First-principles data

At the r²SCAN+rVV10 level, the hafnium bismuth antimonide HfBiSb [P4/nmm, no. 129] shows a ρ_calc of 11.29 g/cc, a ΔE vs. competing phases of 144 meV/atom, a cohesive energy of 4.30 eV per atom and a DOS at the Fermi level of 0.42 per eV per atom.

At the the Boltzmann equation for a metal (on r²SCAN's electron-phonon coupling, with PBEsol's spin-orbit correction) level, intermetallic NiPd2Sn4 [R-3m, no. 166] shows a r2SCAN electron mean free path at 300 K, including any spin-orbit correction of 12.4 nm, an intrinsic (phonon-limited) resistivity ρe-ph at T = 300 K (r²SCAN plus SOC correction, if any) of 9.93 μΩ·cm, a r2SCAN resistivity of a square wire of width 8 nm at 300 K, including any spin-orbit correction of 18.5 μΩ·cm, an electron transport relaxation time τtr at 300 K (Drude model, r2SCAN, incl. any SOC correction) of 12.4 fs, a ratio of the largest to the smallest principal resistivity of 2.64 and a ρph(300 K) along the most conductive axis of 7.87 μΩ·cm.

At the r²SCAN+rVV10 level, Pb2AsS [R-3m] shows a compression modulus of 60 GPa.

According to r2SCAN, cubic GeSe has a ρ_calc of 5.67 g/cc, a cohesive energy of 3.34 eV per atom and a DOS at the Fermi level of 0.003 per eV per atom. Measurements on GeSe (Pnma) find a cohesive energy of 642 kJ/mol (heats of formation). Measurements on GeSe (orthorhombic, Pnma) find a density of 5.6 g/cm³ (298 K).